harmonic transition-state theory on rev-vdW-DF2 run on Mo–Cl bond scission of MoCl* to Mo* + Cl* over Mo(111) (remark: this method missed its lab check on barriers) finished: log10 of the forward rate constant in s⁻¹ at 200 °C = 8.5, log10 of the forward rate constant in s⁻¹ at 300 °C = 9.2, log10 of the forward rate constant in s⁻¹ at 400 °C = 9.7, common logarithm of the rate constant of the back reaction in s⁻¹ per site, at 300 °C and unit coverages = 10.1